Relaxed structures from a DFT study of Rh on Ga's site in Ga7AlAs8 (F-43m)

They can include metastable forms and reference structures, such as a clean host or a free molecule. Learned potentials proposed many of the starting structures, and made any amorphous part.

A periodic cell (Al4As32Ga27Rh, charge -3, net moment 1 μB), relaxed in HSE06:
64
Lattice="0 11.3396 0 -11.3396 0 0 0 0 11.3396" pbc="T T T"
Al -0.011 5.657 0.003
Al -5.683 11.33 0.003
Ga -2.774 2.758 0.058
Ga -8.581 8.566 0.059
As -1.299 1.315 1.368
As -7.112 1.41 1.414
As -9.93 4.228 1.414
As -4.246 4.248 1.399
As -7.092 7.093 1.399
As -1.409 7.117 1.397
As -4.224 9.93 1.397
As -10.02 10.039 1.377
Ga -2.792 0.062 2.791
Ga -5.673 2.824 2.818
Ga -0.055 2.798 2.816
Ga -8.515 5.667 2.818
Ga -2.824 5.683 2.805
Ga -11.278 8.547 2.794
Ga -5.657 8.515 2.806
Ga -8.538 11.285 2.82
As -7.097 4.242 4.244
As -1.425 4.265 4.248
As -4.267 7.072 4.238
As -1.418 9.923 4.225
As -9.932 1.408 4.253
As -4.259 1.417 4.25
As -9.923 7.08 4.251
As -7.073 9.914 4.25
Ga -2.836 8.505 5.642
Ga -5.679 0.015 5.655
Ga -8.517 2.824 5.676
Ga -2.829 2.823 5.669
Ga -11.326 5.661 5.655
Al -5.683 5.657 5.668
Ga -8.517 8.511 5.67
Al -0.013 11.327 5.67
As -4.285 9.91 7.05
As -7.088 1.409 7.087
As -1.419 1.405 7.102
As -4.262 4.237 7.087
As -9.932 4.253 7.087
As -7.103 7.079 7.087
As -1.43 7.056 7.052
As -9.935 9.921 7.103
Ga -8.551 0.061 8.536
Ga -11.28 2.79 8.535
Ga -5.669 2.812 8.521
Ga -8.528 5.673 8.521
Ga -2.837 5.652 8.508
Ga -5.689 8.504 8.508
Ga -0.073 8.51 8.502
Ga -2.834 11.268 8.499
As -4.237 1.39 9.93
As -1.419 4.222 9.925
As -7.088 4.254 9.919
As -9.951 7.105 9.931
As -4.276 7.064 9.912
As -7.118 9.922 9.925
As -1.421 9.925 9.911
As -9.969 1.374 9.977
Rh -0.022 11.309 11.239
Ga -8.536 2.804 11.273
Ga -5.678 5.662 11.319
Ga -2.815 8.526 11.263

A periodic cell (Al4As32Ga27Rh, net moment 2 μB), relaxed in HSE06:
64
Lattice="0 11.3396 0 -11.3396 0 0 0 0 11.3396" pbc="T T T"
Al -0.011 5.66 0.001
Ga -2.831 8.509 0.015
Al -5.68 11.33 0.001
Rh -0.002 11.336 0.057
As -1.464 1.396 1.348
As -7.094 1.417 1.404
As -9.923 4.245 1.403
As -4.266 4.267 1.422
As -7.073 7.072 1.422
As -1.417 7.081 1.42
As -9.941 9.876 1.351
As -4.26 9.923 1.42
Ga -8.533 0.002 2.795
Ga -2.842 0.009 2.824
Ga -11.337 2.804 2.793
Ga -5.676 2.831 2.831
Ga -8.509 5.662 2.831
Ga -2.837 5.674 2.84
Ga -11.33 8.498 2.825
Ga -5.666 8.502 2.84
As -9.94 1.399 4.243
As -7.09 4.25 4.25
As -1.412 4.238 4.238
As -7.101 9.927 4.24
As -1.415 9.924 4.231
As -4.259 1.416 4.253
As -9.923 7.081 4.254
As -4.254 7.086 4.267
Ga -5.673 0.012 5.673
Ga -8.513 2.827 5.655
Ga -2.834 2.832 5.666
Ga -11.328 5.667 5.673
Al -5.674 5.665 5.672
Ga -8.508 8.506 5.667
Ga -2.824 8.516 5.664
Al -0.013 11.328 5.668
As -7.098 1.416 7.082
As -1.406 1.425 7.084
As -9.924 4.242 7.082
As -4.25 4.254 7.084
As -7.086 7.09 7.083
As -1.407 7.109 7.102
As -9.915 9.935 7.085
As -4.231 9.932 7.1
Ga -8.516 0.019 8.52
Ga -2.808 0.035 8.536
Ga -11.321 2.824 8.519
Ga -5.677 2.835 8.493
Ga -8.506 5.665 8.493
Ga -2.831 5.676 8.501
Ga -11.305 8.535 8.538
Ga -5.664 8.509 8.501
As -4.275 1.418 9.925
As -7.094 4.247 9.912
As -1.417 4.254 9.911
As -9.923 7.066 9.927
As -4.244 7.096 9.92
As -7.086 9.923 9.911
As -9.971 1.37 9.953
As -1.374 9.97 10.006
Ga -8.52 2.819 11.315
Ga -2.864 2.862 11.318
Ga -5.672 5.668 11.32
Ga -8.477 8.476 11.32

A periodic cell (Al4As32Ga27Rh, charge +2), relaxed in DD-RSH-CAM:
64
Lattice="0 11.3396 0 -11.3396 0 0 0 0 11.3396" pbc="T T T"
Ga -8.525 2.815 0.04
Al -0.011 5.669 0.006
Ga -2.828 8.512 0.019
Al -5.671 11.33 0.006
Rh -0.054 11.286 0.041
As -7.069 1.418 1.409
As -1.36 1.406 1.36
As -4.245 4.25 1.419
As -9.922 4.271 1.409
As -7.09 7.095 1.419
As -1.411 7.088 1.409
As -4.252 9.928 1.408
As -9.933 9.979 1.36
Ga -8.489 0.058 2.843
Ga -5.663 2.839 2.837
Ga -11.281 2.852 2.842
Ga -8.5 5.676 2.838
Ga -2.837 5.683 2.832
Ga -5.657 8.502 2.832
Ga -0.023 8.515 2.822
Ga -2.825 11.317 2.821
As -4.24 1.411 4.235
As -1.424 4.251 4.242
As -9.929 7.1 4.235
As -7.089 9.915 4.242
As -1.413 9.928 4.248
As -9.932 1.408 4.274
As -7.085 4.254 4.251
As -4.267 7.073 4.261
Ga -5.681 0.025 5.677
Ga -8.501 2.839 5.674
Ga -2.842 2.84 5.661
Ga -11.314 5.659 5.678
Al -5.678 5.662 5.673
Ga -8.501 8.497 5.66
Ga -2.838 8.502 5.651
Al -0.01 11.329 5.668
As -7.119 1.416 7.115
As -1.413 1.418 7.065
As -9.924 4.22 7.115
As -4.257 4.254 7.081
As -7.085 7.083 7.081
As -1.425 7.094 7.084
As -9.922 9.927 7.065
As -4.246 9.915 7.084
Ga -2.846 0.057 8.485
Ga -5.678 2.839 8.497
Ga -0.041 2.812 8.524
Ga -8.501 5.662 8.497
Ga -2.841 5.675 8.496
Ga -11.282 8.493 8.485
Ga -5.665 8.498 8.496
Ga -8.528 11.298 8.524
As -4.278 1.408 9.927
As -7.119 4.222 9.92
As -1.413 4.27 9.917
As -9.932 7.062 9.928
As -4.241 7.099 9.923
As -7.069 9.928 9.918
As -1.37 9.97 9.925
As -10.037 1.303 10.037
Ga -2.844 2.849 11.278
Ga -5.681 5.659 11.311
Ga -8.491 8.497 11.278

A periodic cell (Al4As32Ga27Rh, charge +1, net moment 1 μB), relaxed in DD-RSH-CAM:
64
Lattice="0 11.3396 0 -11.3396 0 0 0 0 11.3396" pbc="T T T"
Al -0.013 5.659 0.008
Ga -2.845 8.495 0.023
Al -5.681 11.328 0.008
Rh -0.013 11.327 0.005
As -1.387 1.329 1.386
As -7.086 1.424 1.398
As -4.237 4.235 1.409
As -9.916 4.254 1.398
As -7.105 7.103 1.409
As -1.419 7.074 1.415
As -4.266 9.921 1.415
As -10.01 9.953 1.386
Ga -8.523 0.044 2.814
Ga -11.296 2.817 2.814
Ga -5.669 2.832 2.829
Ga -8.508 5.671 2.829
Ga -2.84 5.668 2.836
Ga -5.672 8.5 2.836
Ga -0.027 8.495 2.841
Ga -2.845 11.312 2.841
As -4.247 1.417 4.243
As -1.414 4.235 4.233
As -7.085 4.254 4.245
As -9.923 7.093 4.243
As -7.105 9.925 4.233
As -9.934 1.406 4.275
As -4.268 7.072 4.263
As -1.419 9.92 4.262
Ga -5.669 0.015 5.666
Ga -8.499 2.841 5.67
Ga -2.834 2.833 5.665
Ga -11.324 5.671 5.665
Al -5.68 5.66 5.675
Ga -8.507 8.506 5.665
Ga -2.84 8.499 5.667
Al -0.012 11.328 5.677
As -7.088 1.418 7.083
As -1.403 1.424 7.082
As -9.922 4.252 7.084
As -4.25 4.255 7.081
As -7.085 7.09 7.081
As -1.415 7.102 7.1
As -9.916 9.937 7.082
As -4.237 9.925 7.1
Ga -8.511 0.016 8.507
Ga -2.818 0.044 8.519
Ga -11.324 2.828 8.507
Ga -5.674 2.841 8.495
Ga -8.499 5.666 8.495
Ga -2.833 5.671 8.504
Ga -11.296 8.522 8.519
Ga -5.669 8.507 8.504
As -4.279 1.406 9.93
As -7.088 4.252 9.918
As -1.403 4.253 9.912
As -9.934 7.061 9.93
As -4.247 7.093 9.918
As -7.087 9.937 9.912
As -9.968 1.372 9.962
As -1.39 9.95 10.002
Ga -8.512 2.828 11.32
Ga -2.816 2.815 11.293
Ga -5.669 5.67 11.32
Ga -8.525 8.524 11.292

A periodic cell (Al4As32Ga27Rh), relaxed in DD-RSH-CAM with forces of up to 0.12 eV/Å left:
64
Lattice="0 11.3396 0 -11.3396 0 0 0 0 11.3396" pbc="T T T"
Al -0.018 5.653 0.013
Ga -2.85 8.49 0.025
Al -5.687 11.323 0.013
As -1.372 1.226 1.372
As -7.102 1.418 1.397
As -9.921 4.239 1.397
As -4.233 4.218 1.399
As -7.122 7.107 1.4
As -1.433 7.061 1.427
As -4.277 9.909 1.427
As -10.117 9.959 1.379
Ga -8.569 0.015 2.782
Ga -11.323 2.773 2.782
Ga -5.675 2.825 2.823
Ga -2.846 5.646 2.84
Ga -8.515 5.665 2.824
Ga -5.693 8.495 2.839
Ga -0.033 8.48 2.855
Ga -2.853 11.309 2.85
As -4.251 1.419 4.245
As -1.405 4.219 4.228
As -7.084 4.255 4.242
As -9.919 7.088 4.249
As -7.121 9.936 4.228
As -9.94 1.399 4.27
As -4.266 7.074 4.26
As -1.432 9.908 4.275
Ga -5.66 0.009 5.657
Ga -8.502 2.838 5.659
Ga -2.83 2.826 5.669
Ga -11.331 5.68 5.656
Al -5.677 5.662 5.673
Ga -8.513 8.511 5.671
Ga -2.846 8.494 5.689
Al -0.018 11.323 5.682
As -7.064 1.427 7.059
As -1.404 1.419 7.095
As -9.912 4.278 7.058
As -4.247 4.256 7.081
As -7.083 7.092 7.08
As -1.405 7.108 7.117
As -9.922 9.937 7.094
As -4.233 9.935 7.118
Ga -8.487 0.039 8.48
Ga -5.664 2.837 8.498
Ga -11.302 2.858 8.477
Ga -8.502 5.677 8.498
Ga -2.829 5.666 8.511
Ga -5.675 8.512 8.512
Ga -2.786 0.017 8.564
Ga -11.322 8.553 8.563
As -4.274 1.4 9.937
As -9.88 1.467 9.862
As -1.404 4.239 9.917
As -7.064 4.275 9.91
As -9.94 7.065 9.938
As -4.248 7.092 9.917
As -7.103 9.937 9.918
As -1.37 9.969 10.105
Rh -11.263 0.068 11.27
Ga -2.784 2.769 11.321
Ga -8.489 2.851 11.293
Ga -5.66 5.68 11.326
Ga -8.571 8.555 11.322

A periodic cell (Al4As32Ga27Rh, charge -1, net moment 1 μB), relaxed in DD-RSH-CAM:
64
Lattice="0 11.3396 0 -11.3396 0 0 0 0 11.3396" pbc="T T T"
Ga -2.828 2.814 0.023
Al -0.015 5.652 0.008
Ga -8.528 8.509 0.018
Ga -2.848 8.491 0.02
Al -5.686 11.325 0.008
As -1.421 1.301 1.33
As -10.044 9.91 1.328
As -7.105 1.412 1.403
As -9.928 4.235 1.405
As -4.261 4.253 1.415
As -7.088 7.082 1.417
As -1.423 7.066 1.428
As -4.269 9.92 1.427
Ga -2.839 0.021 2.821
Ga -5.68 2.823 2.828
Ga -0.034 2.772 2.768
Ga -8.517 5.662 2.828
Ga -2.843 5.659 2.845
Ga -11.324 8.496 2.823
Ga -5.68 8.501 2.844
Ga -8.574 11.31 2.762
As -9.953 1.388 4.234
As -1.409 4.231 4.241
As -7.091 4.25 4.249
As -7.112 9.934 4.236
As -1.415 9.925 4.234
As -4.259 1.417 4.256
As -9.922 7.083 4.257
As -4.258 7.084 4.274
Ga -8.521 2.819 5.646
Ga -5.663 0.005 5.665
Ga -2.83 2.824 5.673
Ga -11.334 5.678 5.664
Al -5.677 5.662 5.673
Ga -8.514 8.512 5.673
Ga -2.823 8.519 5.673
Al -0.016 11.325 5.675
As -7.079 1.417 7.06
As -1.403 1.417 7.101
As -9.92 4.262 7.059
As -4.249 4.256 7.084
As -7.082 7.09 7.083
As -1.402 7.116 7.109
As -9.924 9.936 7.1
As -4.223 9.939 7.113
Ga -8.497 0.041 8.505
Ga -11.299 2.847 8.504
Ga -5.67 2.828 8.495
Ga -8.508 5.668 8.495
Ga -2.824 5.673 8.507
Ga -5.669 8.517 8.508
Ga -2.783 0.008 8.581
Ga -11.331 8.55 8.576
As -4.273 1.413 9.941
As -9.881 1.462 9.883
As -1.419 4.241 9.925
As -7.063 4.273 9.907
As -9.926 7.062 9.938
As -4.251 7.09 9.915
As -7.1 9.922 9.925
As -1.377 9.953 10.086
Rh -11.28 0.052 11.263
Ga -8.491 2.851 11.295
Ga -5.662 5.68 11.33

A periodic cell (Al4As32Ga27Rh, charge -2, net moment 2 μB), relaxed in DD-RSH-CAM:
64
Lattice="0 11.3396 0 -11.3396 0 0 0 0 11.3396" pbc="T T T"
Ga -2.805 2.786 0.048
Al -0.014 5.656 0.01
Ga -8.555 8.534 0.048
Al -5.683 11.326 0.01
As -1.379 1.319 1.374
As -7.108 1.405 1.415
As -9.935 4.231 1.415
As -4.256 4.253 1.41
As -7.087 7.084 1.411
As -1.416 7.096 1.412
As -4.244 9.924 1.412
As -10.02 9.96 1.374
Ga -2.823 0.038 2.819
Ga -5.676 2.824 2.824
Ga -0.053 2.784 2.8
Ga -8.517 5.664 2.824
Ga -2.829 5.669 2.826
Ga -11.301 8.516 2.819
Ga -5.67 8.512 2.826
Ga -8.556 11.287 2.799
As -9.942 1.398 4.248
As -7.09 4.251 4.248
As -1.417 9.921 4.24
As -4.262 1.416 4.257
As -1.413 4.251 4.252
As -9.923 7.078 4.258
As -4.263 7.077 4.255
As -7.089 9.927 4.252
Ga -5.667 0.007 5.665
Ga -8.518 2.823 5.659
Ga -2.828 2.823 5.671
Ga -11.332 5.673 5.664
Al -5.677 5.662 5.673
Ga -8.517 8.512 5.672
Ga -2.831 8.508 5.665
Al -0.014 11.327 5.676
As -7.076 1.419 7.071
As -1.418 1.405 7.102
As -4.253 4.249 7.086
As -9.92 4.265 7.071
As -7.09 7.086 7.085
As -1.414 7.085 7.085
As -9.936 9.923 7.101
As -4.254 9.925 7.085
Ga -8.504 0.035 8.499
Ga -11.304 2.836 8.499
Ga -5.664 2.821 8.513
Ga -8.518 5.676 8.514
Ga -2.829 5.664 8.512
Ga -5.676 8.51 8.512
Ga -0.051 8.536 8.551
Ga -2.804 11.289 8.551
As -4.252 1.397 9.94
As -9.87 1.47 9.863
As -1.419 4.234 9.931
As -7.075 4.264 9.915
As -9.944 7.087 9.939
As -4.26 7.08 9.92
As -7.107 9.92 9.932
As -1.376 9.964 10.015
Rh -11.257 0.082 11.256
Ga -8.504 2.835 11.298
Ga -5.668 5.672 11.327
Ga -2.821 8.519 11.297

A periodic cell (Al4As32Ga27Rh, charge -4), relaxed in DD-RSH-CAM:
64
Lattice="0 11.3396 0 -11.3396 0 0 0 0 11.3396" pbc="T T T"
Al -0.01 5.658 0.005
Al -5.682 11.33 0.005
Rh -0.012 11.327 0.01
Ga -2.807 2.801 0.08
Ga -8.538 8.533 0.08
As -1.338 1.363 1.335
As -9.976 10.002 1.335
As -7.115 1.411 1.411
As -9.929 4.226 1.411
As -4.262 4.283 1.417
As -7.057 7.076 1.416
As -1.398 7.135 1.391
As -4.205 9.942 1.391
Ga -2.777 0.093 2.771
Ga -5.676 2.828 2.822
Ga -0.082 2.802 2.802
Ga -8.512 5.664 2.823
Ga -2.815 5.703 2.811
Ga -5.637 8.525 2.811
Ga -11.247 8.563 2.771
Ga -8.536 11.257 2.803
As -9.946 1.394 4.228
As -1.398 9.942 4.201
As -4.255 1.425 4.252
As -7.101 4.239 4.26
As -1.419 4.283 4.258
As -9.917 7.084 4.252
As -4.26 7.081 4.254
As -7.055 9.92 4.26
Ga -2.816 8.523 5.633
Ga -5.67 0.031 5.667
Ga -8.534 2.806 5.672
Ga -2.825 2.829 5.673
Ga -11.31 5.669 5.667
Al -5.681 5.659 5.675
Ga -8.512 8.515 5.672
Al -0.01 11.329 5.676
As -7.099 1.404 7.095
As -1.415 1.408 7.11
As -9.936 4.242 7.094
As -4.265 4.24 7.095
As -7.1 7.076 7.095
As -1.42 7.078 7.053
As -9.931 9.925 7.111
As -4.262 9.92 7.052
Ga -5.675 2.806 8.529
Ga -8.534 5.665 8.528
Ga -2.826 5.663 8.506
Ga -5.677 8.514 8.506
Ga -0.084 8.533 8.535
Ga -2.807 11.256 8.534
Ga -8.572 0.079 8.568
Ga -11.261 2.77 8.567
As -4.233 1.393 9.943
As -7.095 4.245 9.929
As -1.417 4.226 9.927
As -9.946 7.107 9.943
As -4.258 7.081 9.909
As -7.115 9.923 9.926
As -10.037 1.305 10.033
As -1.337 10.003 9.974
Ga -2.778 8.562 11.238
Ga -8.569 2.772 11.253
Ga -5.671 5.668 11.306

A periodic cell (Al4As32Ga27Rh, charge -3, net moment 1 μB), relaxed in DD-RSH-CAM:
64
Lattice="0 11.3396 0 -11.3396 0 0 0 0 11.3396" pbc="T T T"
Al -0.012 5.655 0.005
Al -5.684 11.329 0.005
Ga -2.773 2.756 0.063
Ga -8.583 8.568 0.064
As -1.294 1.314 1.361
As -7.111 1.407 1.414
As -9.933 4.23 1.414
As -4.247 4.248 1.397
As -7.093 7.093 1.397
As -1.404 7.118 1.396
As -4.223 9.935 1.396
As -10.021 10.044 1.37
Ga -2.787 0.069 2.788
Ga -5.671 2.824 2.817
Ga -0.06 2.796 2.815
Ga -8.516 5.668 2.818
Ga -2.823 5.683 2.803
Ga -5.657 8.516 2.803
Ga -11.272 8.552 2.79
Ga -8.54 11.28 2.819
As -4.258 1.415 4.249
As -7.095 4.244 4.245
As -1.425 4.267 4.247
As -9.925 7.081 4.25
As -4.27 7.07 4.24
As -7.071 9.914 4.249
As -1.415 9.926 4.223
As -9.935 1.405 4.254
Ga -2.834 8.506 5.643
Ga -5.68 0.017 5.656
Ga -8.518 2.823 5.678
Ga -2.828 2.823 5.667
Ga -11.324 5.66 5.656
Al -5.684 5.656 5.669
Ga -8.518 8.512 5.667
Al -0.014 11.326 5.67
As -7.091 1.407 7.09
As -1.416 1.404 7.099
As -4.263 4.239 7.085
As -9.934 4.25 7.09
As -7.101 7.078 7.085
As -1.428 7.056 7.053
As -9.936 9.924 7.1
As -4.285 9.911 7.051
Ga -8.555 0.062 8.54
Ga -11.279 2.786 8.539
Ga -5.669 2.812 8.523
Ga -8.53 5.672 8.523
Ga -2.835 5.652 8.51
Ga -5.688 8.505 8.51
Ga -0.073 8.511 8.503
Ga -2.833 11.268 8.5
As -4.238 1.388 9.935
As -1.417 4.223 9.928
As -7.09 4.252 9.921
As -9.953 7.103 9.936
As -4.275 7.065 9.914
As -7.117 9.924 9.928
As -1.423 9.923 9.91
As -9.969 1.373 9.982
Rh -0.023 11.308 11.224
Ga -8.537 2.803 11.276
Ga -5.679 5.661 11.318
Ga -2.815 8.526 11.264

A periodic cell (Al4As32Ga27Rh, net moment 2 μB), relaxed in DD-RSH-CAM:
64
Lattice="0 11.3396 0 -11.3396 0 0 0 0 11.3396" pbc="T T T"
Al -0.011 5.658 0.002
Ga -2.833 8.508 0.017
Al -5.682 11.329 0.002
Rh -0.014 11.324 0.056
As -1.462 1.397 1.347
As -7.094 1.417 1.4
As -9.922 4.246 1.399
As -4.266 4.267 1.422
As -7.073 7.072 1.422
As -1.413 7.079 1.418
As -9.941 9.879 1.351
As -4.262 9.927 1.418
Ga -8.532 0 2.794
Ga -2.841 0.012 2.823
Ga -11.338 2.805 2.791
Ga -5.676 2.83 2.83
Ga -8.51 5.663 2.83
Ga -2.837 5.674 2.84
Ga -11.326 8.499 2.824
Ga -5.667 8.502 2.84
As -9.944 1.395 4.244
As -1.411 4.239 4.238
As -7.1 9.927 4.24
As -1.412 9.928 4.231
As -4.258 1.416 4.253
As -7.088 4.252 4.251
As -9.924 7.081 4.253
As -4.257 7.083 4.271
Ga -5.672 0.011 5.674
Ga -8.514 2.826 5.655
Ga -2.833 2.831 5.665
Ga -11.328 5.668 5.674
Al -5.676 5.663 5.673
Ga -8.509 8.507 5.667
Ga -2.822 8.517 5.664
Al -0.013 11.328 5.668
As -7.098 1.415 7.081
As -1.4 1.425 7.082
As -9.926 4.242 7.082
As -4.252 4.256 7.081
As -7.083 7.088 7.081
As -1.406 7.111 7.103
As -9.915 9.941 7.083
As -4.229 9.932 7.102
Ga -8.519 0.026 8.524
Ga -2.808 0.039 8.535
Ga -11.314 2.82 8.523
Ga -5.679 2.835 8.492
Ga -8.506 5.663 8.492
Ga -2.83 5.676 8.501
Ga -11.301 8.535 8.538
Ga -5.664 8.51 8.501
As -4.279 1.416 9.929
As -7.093 4.249 9.913
As -1.412 4.255 9.912
As -9.925 7.062 9.931
As -4.243 7.097 9.919
As -7.085 9.927 9.912
As -9.977 1.363 9.961
As -1.381 9.963 9.999
Ga -8.523 2.816 11.307
Ga -2.863 2.862 11.32
Ga -5.67 5.669 11.319
Ga -8.477 8.477 11.322

A periodic cell (Al4As32Ga27Rh, charge -1, net moment 1 μB), relaxed in DD-RSH-CAM:
64
Lattice="0 11.3396 0 -11.3396 0 0 0 0 11.3396" pbc="T T T"
Ga -2.767 2.766 0.029
Al -0.005 5.655 0.018
Al -5.675 11.326 0.016
As -1.317 1.309 1.431
As -7.107 1.41 1.402
As -9.924 4.238 1.414
As -4.239 4.228 1.41
As -7.107 7.107 1.401
As -1.43 7.067 1.422
As -4.242 9.921 1.416
As -10.086 9.956 1.392
Ga -8.576 0.005 2.798
Ga -2.818 0.014 2.835
Ga -5.676 2.82 2.826
Ga -0.014 2.822 2.842
Ga -8.51 5.669 2.822
Ga -2.848 5.66 2.844
Ga -5.677 8.513 2.825
Ga -0.025 8.488 2.853
As -7.08 4.258 4.243
As -9.916 7.089 4.25
As -7.106 9.935 4.234
As -9.934 1.416 4.282
As -4.25 1.416 4.251
As -1.422 4.256 4.267
As -4.28 7.077 4.259
As -1.431 9.916 4.275
Ga -5.659 0.009 5.663
Ga -8.49 2.837 5.669
Ga -2.83 2.821 5.683
Ga -11.327 5.679 5.662
Al -5.678 5.66 5.677
Ga -8.511 8.515 5.671
Ga -2.851 8.493 5.679
Al -0.005 11.323 5.683
As -7.059 1.423 7.076
As -1.402 1.405 7.101
As -9.905 4.276 7.064
As -4.252 4.254 7.086
As -7.079 7.093 7.08
As -1.425 7.073 7.084
As -9.925 9.925 7.1
As -4.24 9.928 7.111
Ga -8.502 0.042 8.492
Ga -5.645 2.824 8.517
Ga -11.302 2.856 8.482
Ga -8.493 5.673 8.504
Ga -2.83 5.655 8.52
Ga -5.679 8.513 8.518
Ga -0.016 8.498 8.517
Ga -2.769 11.31 8.569
As -4.242 1.39 9.948
As -9.89 1.466 9.868
As -1.401 4.236 9.935
As -7.062 4.266 9.917
As -9.937 7.06 9.927
As -4.25 7.091 9.921
As -7.105 9.939 9.932
As -1.318 9.915 10.024
Rh -11.257 0.056 11.289
Ga -8.504 2.844 11.294
Ga -5.659 5.677 11.328
Ga -8.58 8.548 11.335
Ga -2.814 8.507 11.321

A periodic cell (Al4As32Ga27Rh, charge -1, atomic moments summing to 0.7 μB), relaxed in r2SCAN:
64
Lattice="0 11.3396 0 -11.3396 0 0 0 0 11.3396" pbc="T T T"
Ga -2.775 2.776 0.016
Al -0.007 5.657 0.017
Al -5.674 11.325 0.016
As -1.334 1.314 1.44
As -7.103 1.417 1.41
As -9.918 4.239 1.417
As -4.238 4.233 1.413
As -7.104 7.105 1.407
As -1.429 7.077 1.425
As -4.241 9.915 1.421
As -10.071 9.969 1.385
Ga -8.564 0.009 2.803
Ga -2.829 0.01 2.842
Ga -5.673 2.826 2.831
Ga -0.006 2.828 2.842
Ga -8.507 5.669 2.827
Ga -2.841 5.665 2.84
Ga -5.673 8.51 2.828
Ga -0.012 8.497 2.844
As -7.084 4.254 4.245
As -7.102 9.93 4.238
As -9.932 1.417 4.277
As -4.256 1.419 4.26
As -1.42 4.259 4.265
As -9.916 7.086 4.252
As -4.27 7.081 4.256
As -1.43 9.913 4.265
Ga -5.664 0.012 5.667
Ga -8.493 2.837 5.669
Ga -2.83 2.827 5.679
Ga -11.323 5.675 5.665
Al -5.674 5.662 5.676
Ga -8.507 8.51 5.67
Ga -2.843 8.497 5.674
Al -0.007 11.323 5.682
As -7.065 1.424 7.077
As -1.405 1.415 7.103
As -4.247 4.249 7.09
As -9.905 4.268 7.072
As -7.084 7.092 7.085
As -1.423 7.073 7.081
As -9.918 9.922 7.099
As -4.24 9.926 7.105
Ga -8.499 0.04 8.493
Ga -11.293 2.843 8.494
Ga -5.653 2.829 8.511
Ga -8.495 5.673 8.504
Ga -2.83 5.659 8.513
Ga -5.674 8.508 8.512
Ga -0.009 8.499 8.509
Ga -2.777 11.321 8.557
As -9.894 1.437 9.9
As -4.244 1.396 9.941
As -1.403 4.234 9.925
As -7.067 4.263 9.916
As -9.934 7.067 9.925
As -4.257 7.08 9.92
As -7.101 9.932 9.923
As -1.338 9.907 10.017
Rh -11.299 0.052 11.292
Ga -8.5 2.843 11.298
Ga -5.664 5.673 11.326
Ga -8.569 8.547 11.331
Ga -2.825 8.5 11.322
